Computed values

WMo (R-3m), at 6 GPa by TPSS → DOS within ~0.2 eV of E_F 0.745 states/eV per atom, average electron speed at the Fermi level 6.959 10⁵ m/s
tetragonal Pt5HgP (P4/mmm, tetragonal), +1.2% isotropic strain within the (001) plane by SevenNet-l3i5 (machine-learned potential) → mean atomic volume 16.5 Å³ per atom
tetragonal GeO2 (I-4m2, tetragonal) by DFT-PBE → ΔE_f -1.56 eV/atom; vs experiment: GeO2 (phase not stated): formation enthalpy -538 kJ/mol (298 K)
orthorhombic Al3P2As (Imm2, orthorhombic) by PBE+D4 (remark: without LO-TO splitting) → ω_max(Γ) 443 cm^-1
orthorhombic MnSiN2 (Pna21, orthorhombic), AFM stacking of FM (001) layers by PBEsol+U → net spin moment 0.00 μ_B/atom
Ga4AlSb5 (I-4m2) by DFT (LDA) → v_t (polycrystal) 2.503 km/s, Debye characteristic temperature from elastic data 272.6 K
InGaAlP3 (P3m1) by GFN1-xTB (tight binding) → single-crystal elastic constant C44 28.68 GPa, polycrystalline Poisson's ratio ν (Hill average) 0.299, Vickers hardness predicted by an empirical model 4.990 GPa, longitudinal acoustic velocity (polycrystalline average) 5.623 km/s, v_t (polycrystal) 3.010 km/s, Debye characteristic temperature from elastic data 351.4 K
PbGe4 (I-4m2), +3.6% biaxial strain in the (001) plane by DFT-PBEsol → lattice constant a 4.330 Å, c lattice constant 28.95 Å, mass per unit volume 6.092 g/cm³, average nearest-neighbor distance ⟨d_NN⟩ 2.572 Å, shortest Pb–X distance (X in the first shell) 2.708 Å, maximum distance from Pb to its first-shell neighbors 2.710 Å